Computed values

According to optB88-vdW//rev-vdW-DF2, the reaction Ru(EtCp)2* → Ru(EtCp)* + (EtCp)* on Ru(0001) (remark: the same calculation in rev-vdW-DF2 missed its lab check; the path may rise further; only an estimate, as no saddle converged) has an activation barrier from the adsorbed reactant of 1.65 eV and an energy of the transition state relative to the gas-phase reactant of 0.20 eV.
At the r2SCAN+rVV10//rev-vdW-DF2 level, the dissociation of adsorbed CCHCHCCCHO into adsorbed CCHCHCCCO and H on Rh(211) (remark: the same calculation in rev-vdW-DF2 missed its lab check; the slab's lower magnetic state isn't used) shows an activation barrier from the adsorbed reactant of 0.56 eV.
At the r2SCAN+rVV10//rev-vdW-DF2 level, the dissociation of adsorbed MoO(OH)Cl2 into adsorbed MoO2Cl2 and H on Mo(111) (remark: the same calculation in rev-vdW-DF2 missed its lab check) shows an activation barrier from the adsorbed reactant of 1.02 eV.